DFT results

- cubic FeCo(110) on top of hexagonal AgAlO₂(101̄0): r2SCAN+rVV10 with HSE06 band edges (remark: this method failed a lab check: a barrier's change between two metals on one substrate) Schottky barrier height for electrons 1.23 eV, Schottky barrier height for holes 1.65 eV
- P63/mmc Zr(0001) on Pnnm FeP2(001): r2SCAN+rVV10 with HSE06 band edges (remark: this method failed a lab check: a barrier's change between two metals on one substrate) Schottky barrier height for electrons 0.736 eV, Schottky barrier height for holes 0.878 eV
- cubic Au(111) on top of orthorhombic SrCaSi(100): r2SCAN+rVV10 with HSE06 band edges (remark: this method failed a lab check: a barrier's change between two metals on one substrate) Schottky barrier height for electrons 0.686 eV, Schottky barrier height for holes 0.155 eV
- rhombohedral LaCuO₃(101̄4) on top of orthorhombic Sr₂GeSe₄(100), fit 2: r2SCAN+rVV10 with HSE06 band edges (remark: this method failed a lab check: a barrier's change between two metals on one substrate) Schottky barrier height for electrons 1.99 eV, Schottky barrier height for holes 0.646 eV